Calculated properties

Calculations on Al₇Mo₆ in R3̄m with SevenNet-0 (machine-learned potential) yield a lowest zone-center optical phonon frequency (negative if imaginary) of -31.86 cm⁻¹.
Calculations on TiZrCa₂O₆ in P4mm with DFT (PBE) yield a lowest zone-center optical phonon frequency (negative if imaginary) of 110.1 cm⁻¹.